* OH-terminated α-cristobalite SiO₂(101), 4.9 single SiOH/nm², reaction Ni(CO)4 → Ni(CO)3* + CO (neutral ligand's displacement), 1.63 nm² surface cell: transition-state theory on RPBE//r²SCAN+rVV10 (remark: not checked against measurements) log10(rate/s⁻¹) per free site from the gas at 1 Torr, 100 °C -17.1, log10(rate/s⁻¹) per free site from the gas at 1 Torr, 200 °C -12.9, log10(rate/s⁻¹) per free site from the gas at 1 Torr, 300 °C -10.1, log10(rate/s⁻¹) per free site from the gas at 1 Torr, 400 °C -8.2